CaPbMo₂O₈ (I4̄) by DFT (PBEsol) -> K0 77 GPa
CaZnGe (P6₃/mmc), (112̄0) facet, t_film = 4.2 Å by HSE12 -> electron affinity 2.96 eV
Pt₉InSn₂ (P4/mmm), neutral platinum vacancy (site 3 of 4), 24-atom cell, μi = μi(pure element) by rev-vdW-DF2 (remark: doubtful: it includes the strain energy of another functional's geometry) -> formation energy 0.88 eV
hexagonal Nb₅Ge₃, neutral oxygen interstitial, 32-atom supercell, Ge-rich conditions by DFT (PBEsol) -> formation energy -4.33 eV
PtAg (Pmmn), (0 1 0) facet, t_film = 11.8 Å by DFT (r2SCAN) (remark: doubtful: the cells may differ in a second way, such as a distortion that only some of them made, so their differences needn't come from the stated change) -> E_surf 1.13 J/m²
Y₂FeC₄ (Ibam), neutral carbon vacancy (7-fold site), supercell of 28 atoms by DFT (PBEsol) -> avg. 1NN radial relaxation around the defect (+ outward, − inward) -1.293 Å, largest displacement of a host atom 1.295 Å
RhPt₃Zn₄ (P4/mmm), magnesium substitutional on zinc, 1 of 16 replaced by r²SCAN+SOC -> near-Fermi-level density of states (DOS, window half-width ≈ 0.4 eV) 0.231 states/eV per atom
Sn₂Si₄C₅Ge (P2) by DFT (r2SCAN) -> lattice parameter a 4.772 Å, b-axis lattice constant 4.776 Å, lattice constant c 7.433 Å
V₃Rh₂Pt (P4/mmm) by DFT (r2SCAN) -> lattice parameter a 2.704 Å, lattice constant c 11.16 Å, density ρ 11.26 g/cc, average nearest-neighbor distance ⟨dNN⟩ 2.651 Å, shortest interatomic distance 2.637 Å
Sb₂TeSe₂ (C2/m) by r²SCAN+D3(BJ) -> density ρ 6.045 g/cc, average nearest-neighbor distance ⟨dNN⟩ 2.845 Å, lattice parameter a 20.12 Å, b-axis lattice constant 4.111 Å, lattice constant c 7.100 Å, β (conventional cell) 98.14 deg
Zr2Sn2S5Se3 (P3m1), P substituting for S (site 4 of 5), 1 in 20 by r²SCAN+D3(BJ) -> total spin magnetic moment of the cell 1 μB, maximum atom-resolved spin moment 0.389 μB
AgTaS₃ (Cmcm), magnesium substitutional on silver, 1 of 6 replaced by hybrid DFT (HSE06) (remark: doubtful: it includes the strain energy of another functional's geometry) -> substitutional energy -1.40 eV
In₂BiSb (P4mm) by MACE-MPA-0 (machine-learned potential) -> energy of mixing ΔE_mix (reference states: InBi and InSb, both in space group P4/nmm) -0.351 meV atom⁻¹
Pd₂AgGa (P4/mmm), (1 1 0) facet, t_film = 4.1 Å by hybrid DFT (HSE06) -> work function 4.23 eV
TaNbW₂Se₈ (P3m1), molybdenum substitutional on tungsten (site 2 of 2), 1 of 8 replaced by optPBE-vdW (remark: doubtful: it includes the strain energy of another functional's geometry) -> substitutional energy -0.42 eV
Sc₄GeS₂ (P2₁/m), neutral germanium vacancy, supercell of 28 atoms by DFT (r2SCAN) -> near-Fermi-level density of states (DOS, window half-width ≈ 0.4 eV) 0.637 states/eV per atom